DFT results

Ti2TaBi in P4/mmm, no. 123 was studied in DFT (r2SCAN), where its volume equals 18.8 Å^3/atom.
Cu2CrS4 in I-42m, no. 121 was studied in rVV10, where its volume equals 19.9 Å^3/atom.
CaMgTeSO8 in P3m1, no. 156 was studied in PBEsol+D3, where its volume equals 13.8 Å^3/atom.
Within PET-MAD-S 1.6 (machine-learned potential), Li2RaSnSe4 in I-42m, no. 121 is found to have a volume of 28.8 Å^3/atom.